First-principles data

Pt24HfIn15 (space group P-6m2)
functional: optB86b-vdW
density of states within about 0.4 eV of the Fermi energy: 0.253 states/eV per atom

rhombohedral Mn3Ga4 (10-11) surface (space group R-3m), film thickness 10.6 Å
functional: HSE06
E_vac − EF: 4.2 eV